DFT results

compound  symmetry  case  method  remark  result
TaPt5  -  slab model of the (110) surface, about 14 Å thick ({311} on the underlying cubic axes), with Pd for the outermost Pt  BEEF-vdW  -  electronic density of states near the Fermi level (within about 0.2 eV) 0.605 states/eV per atom
Cs2PdH2  Pnnm  neutral Cs vacancy, 30-atom cell, from the pure elements  mBEEF  doubtful: it includes the strain energy of another functional's geometry  formation enthalpy 2.4 eV
Cd2SnSiP4  I-4  -  r2SCAN+SOC  -  electron band mass 0.14 m0
U2Ir2Sn  P4/mbm  neutral Sn vacancy, 30-atom cell  LDA+SOC  -  electronic density of states near the Fermi level (within about 0.4 eV) 2.019 states/eV per atom; net spin magnetization integrated over the cell 3.648 Bohr magnetons; maximum local spin moment 0.333 Bohr magnetons; magnitude of the largest atomic orbital magnetic moment 0.654 Bohr magnetons
(1 0 0)-oriented Ti2Ga5 surface  P4/mbm  4.5 Å film  PBEsol+D3(BJ)+SOC  -  electronic density of states near the Fermi level (within about 0.2 eV) 1.231 states/eV per atom
Ca2SnBiO6  R3  neutral bismuth-on-calcium antisite (Bi_Ca) (site 2 of 2), 30-atom cell, from the pure elements  PET-OMAD-S (machine-learned potential)  -  formation enthalpy 3.2 eV
(1 1 0)-oriented TiMoC surface  I41md  6.0 Å film  BEEF-vdW  -  work function Φ 3.7 eV
PdIn4  P4/nbm  -  r2SCAN-L  -  electronic density of states near the Fermi level (within about 0.2 eV) 0.385 states/eV per atom
Ru4TaNb3C6  P1  -  HSE06  -  ΔH_f -0.2 eV per atom
(1 0 0)-oriented InSn3Bi surface  P21/m  7.7 Å film  HSE06  -  work function Φ 3.8 eV
In2Al3N5  R3m  neutral N vacancy (site 4 of 5), 40-atom cell  PBEsol  doubtful  theoretical max. energy gap near E_F 1.076 eV
TiAl  P3m1  niobium atom occupying a titanium lattice site (Nb_Ti) (site 1 of 5), 1 in 20  r2SCAN  -  cell length a 2.910 Å; c-axis lattice parameter 22.65 Å; doped-site bond distance d_avg, averaged over the 12 nearest neighbours 2.885 Å; change in cell volume per atom 0.022 %
PdPb2  I4/mcm  -  LDA  -  ΔH_f -0.2 eV per atom
(1 0 0)-oriented Ru3Rh surface  Imm2  5.4 Å film  r2SCAN  -  theoretical VBM–CBM gap 0.0 eV
Ca5Cu2Cd  I4/mcm  -  HSEsol  -  electronic density of states near the Fermi level (within about 0.4 eV) 0.551 states/eV per atom
Pt4NiCuAl9  P1  neutral vacant platinum site (Va_Pt) (site 4 of 4), 45-atom cell, from the pure elements  r2SCAN+SOC  doubtful: it includes the strain energy of another functional's geometry  formation enthalpy 3.7 eV